First-principles data

(112) Na$_{3}$Be$_{2}$ZnP$_{3}$ surface (#63)
functional: r²SCAN
surface energy per unit area: 0.76 J/m2

Ca4ZnSi3 (Imm2), (001) surface
functional: r²SCAN
surface energy per unit area: 0.51 J/m2